a Ga vacancy near the interface of Al2O3 on GaN(0001) (6.1 Å deep in GaN from interface 1, the Ga-polar (0001) face of GaN in contact with Al2O3, 4-fold N coordinated) was studied in r2SCAN meta-GGA (remark: one site in one model; the same calculation in HSE06 missed its lab check), where its ε(0/-1) − E_VBM, GaN equals 0.97 eV, its ε(-1/-2) − E_VBM, GaN equals 1.37 eV and its ε(-2/-3) − E_VBM, GaN equals 1.74 eV.